Calculated properties

compound  space group  case  theory  remark  result
TaSiC2  P63mc  -  PBEsol  -  a 3.203 angstrom; c-axis lattice parameter 10.98 angstrom; ρ 7.930 g cm⁻³; average nearest-neighbor distance ⟨dNN⟩ 1.957 angstrom; Si–neighbour distance averaged over the 4 closest atoms 1.926 angstrom
NbTaScLaO8  Cm  1 + 1 superlattice  r2SCAN+D3(BJ)-ATM  doubtful: it includes the strain energy of another functional's geometry  E_f -3.4 eV/atom
Al2In2SSe3  P3m1  -  PBE+D3(BJ)  -  atomic volume 26 Å^3/atom
CoCuAs4  P-1  -  LDA  -  atomic volume 17 Å^3/atom